Simulation summary

AgPt3 (Cmmm) by r²SCAN => reflectance (450 nm) 64 %, reflectance (550 nm) 70 %, reflectance (633 nm) 73 %, reflectance (650 nm) 74 %
ZnCuPdMg (F-43m) by r²SCAN => reflectance (450 nm) 36 %, reflectance (550 nm) 80 %, reflectance (633 nm) 94 %, reflectance (650 nm) 94 %
La4P3Te (P63/mmc) by r2SCAN+rVV10 => reflectance (450 nm) 33 %, reflectance (550 nm) 34 %, reflectance (633 nm) 33 %, reflectance (650 nm) 32 %
PtRh3Y2Si4 (P-4m2) by r²SCAN => reflectance (450 nm) 42 %, reflectance (550 nm) 48 %, reflectance (633 nm) 53 %, reflectance (650 nm) 54 %